vdW-DF-cx gives Cs2HfBr4ClI [I4mm] an average volume per atom of 36.1 Å^3/atom.